## TbNiSb (110) deposited on SnO₂ (110)
r2SCAN+rVV10 with HSE06 band edges results
remark: 4f levels left out
hole barrier from TbNiSb into SnO₂: 3.26 eV
electron barrier from SnO₂ into TbNiSb: 0.852 eV

## Hg₀.₃₁₂₅Mg₀.₆₈₇₅S₀.₃₁₂₅Te₀.₆₈₇₅/Hg₀.₃₁₂₅Mg₀.₆₈₇₅S₀.₃₇₅Te₀.₆₂₅ heterojunction on Zn₀.₂₅Cd₀.₇₅Te(001)
HSE06 + SOC results
electron barrier from Hg₀.₃₁₂₅Mg₀.₆₈₇₅S₀.₃₁₂₅Te₀.₆₈₇₅ into Hg₀.₃₁₂₅Mg₀.₆₈₇₅S₀.₃₇₅Te₀.₆₂₅: -0.239 eV
hole barrier from Hg₀.₃₁₂₅Mg₀.₆₈₇₅S₀.₃₁₂₅Te₀.₆₈₇₅ into Hg₀.₃₁₂₅Mg₀.₆₈₇₅S₀.₃₇₅Te₀.₆₂₅: 0.241 eV
computed E_g(Hg₀.₃₁₂₅Mg₀.₆₈₇₅S₀.₃₁₂₅Te₀.₆₈₇₅): 1.55 eV
computed E_g(Hg₀.₃₁₂₅Mg₀.₆₈₇₅S₀.₃₇₅Te₀.₆₂₅): 1.55 eV

## Li₂S (110)/LiC (101) interface
r2SCAN+rVV10 results
work of separation per unit area: 0.400 J/m^2
shortest interatomic distance across the interface: 2.35 angstrom
interface dipole potential step ΔV: 1.04 eV

## BaNiO₃ (112̄0) deposited on Sr₄As₂O (001)
r2SCAN+rVV10 with HSE06 band edges results
hole barrier from BaNiO₃ into Sr₄As₂O: -2.48 eV
electron barrier from Sr₄As₂O into BaNiO₃: -1.03 eV

## NbSi₂ in contact with InAs (001)
DFT-r2SCAN results
interfacial energy per unit area (γ_int): 1.26 J/m^2

## trigonal La₂O₃ (0001) contacted by V (110)
r2SCAN+rVV10 with HSE06 band edges results
remark: this method failed a lab check: a barrier's change between two metals on one substrate
electron injection barrier: 1.04 eV
hole injection barrier: 4.23 eV

## 2D heterostructure MgPSe₃/In2Se3-down
r2SCAN+rVV10 with HSE06 band edges results
electron barrier from In₂Se₃-down into MgPSe₃: 0.435 eV

## Im-3m Li(110) on Immm Nb3B4(001)
r2SCAN+rVV10 results
work of separation per unit area: 2.14 J/m^2
shortest interatomic distance across the interface: 2.36 angstrom
work function of Li minus that of Nb₃B₄: -0.812 eV

## AlAs₁₋ₓPₓ (x = 0.0625)/InₓGa₁₋ₓAs (x = 0.1875) heterojunction on GaAs(001)
HSE06 + SOC results
electron barrier from AlAs₀.₉₃₇₅P₀.₀₆₂₅ into In₀.₁₈₇₅Ga₀.₈₁₂₅As: -0.264 eV
hole barrier from AlAs₀.₉₃₇₅P₀.₀₆₂₅ into In₀.₁₈₇₅Ga₀.₈₁₂₅As: -0.688 eV
computed E_g(AlAs₀.₉₃₇₅P₀.₀₆₂₅): 1.99 eV
computed E_g(In₀.₁₈₇₅Ga₀.₈₁₂₅As): 1.03 eV

## Pt (110)/Pd₃Sn (110) interface, coincidence cell 3
r2SCAN+rVV10 results
work of separation per unit area: 4.32 J/m^2
shortest interatomic distance across the interface: 2.73 angstrom
work function of Pt minus that of Pd₃Sn: 1.10 eV

## Al (110)/V₃Ge (110) interface
r2SCAN+rVV10 results
work of separation per unit area: 4.51 J/m^2
shortest interatomic distance across the interface: 2.50 angstrom
work function of Al minus that of V₃Ge: 0.138 eV

## ZnO/MgₓZn₁₋ₓO (x = 0.3125) heterojunction on Cd₀.₁₂₅Zn₀.₈₇₅O(0001)
HSE06 + SOC results
electron barrier from ZnO into Mg₀.₃₁₂₅Zn₀.₆₈₇₅O: 0.400 eV
computed E_g(ZnO): 2.48 eV
computed E_g(Mg₀.₃₁₂₅Zn₀.₆₈₇₅O): 3.15 eV